Calculated properties

vanadium mononitride (VN) (I4<sub>1</sub>md, No. 109), (110)-oriented surface, 7.5 Å film; r2SCAN meta-GGA; surface energy per unit area 3.30 J/m2
HfCrSi (010) surface (Pnma, No. 62), 6.8 Å film; HSE06 hybrid DFT (remark: doubtful: it includes the strain energy of another functional's geometry); surface energy per unit area 2.64 J/m2